Sn2Ge3SeTe4 in R3m
functional: rVV10
computed E_gap: 0.48 eV

Al2MnV in F-43m
functional: HISS
computed E_gap: 0.37 eV

SnGe4Pb in Imm2, at 3 GPa
functional: HSE
computed E_gap: 0.00 eV

Cu2Nb in P6/mmm, on the lattice of NbAu2
functional: AM05+SOC
computed E_gap: 0.00 eV

WTaGe2 in Pm
functional: HSE03
computed E_gap: 0.00 eV

RbLi2BiBr3Cl3 in P1
functional: r²SCAN
computed E_gap: 4.00 eV

Al5P4As in I-4m2, at 4 GPa
functional: DD-RSH-CAM
computed E_gap: 2.31 eV

InRbCs2F6 in Fm-3m
functional: vdW-DF-cx
computed E_gap: 5.56 eV

Sn2KRbSb2 in P4mm
functional: HSE
computed E_gap: 0.00 eV

CoNb2 in I4/mcm
functional: HSE03
computed E_gap: 0.00 eV

ScInO3 in R3c
functional: GW (G0W0@r2SCAN)
computed E_gap: 4.50 eV

HfSe2 in Pnma
functional: MN12-L
computed E_gap: 0.27 eV
lab value: HfSe2 (P-3m1): band gap = 1.1 eV